Si2CN4 [Aea2], cerium on the carbon site (CeC)
functional: DD-RSH-CAM
remark: this charge state isn't settled
distance from the Ce atom to its nearest neighbour, N (charge 0): 1.90 Å
displacement of the Ce atom from the lattice site (charge 0): 1.53 Å
distance from the Ce atom to its nearest neighbour, N (charge -1): 2.04 Å
displacement of the Ce atom from the lattice site (charge -1): 1.71 Å
distance from the Ce atom to its nearest neighbour, N (charge -2): 2.09 Å
displacement of the Ce atom from the lattice site (charge -2): 1.78 Å

ordered Sc0.125Al0.875N [Cm], cerium on the scandium site (CeSc), an ordered alloy
functional: r2SCAN
remark: this charge state isn't settled
distance from the Ce atom to its nearest neighbour, N (charge +2): 2.13 Å
displacement of the Ce atom from the lattice site (charge +2): 0.17 Å